DFT results

Nd2Fe4Co13 in R3m; r2SCAN; bulk modulus B0 134 GPa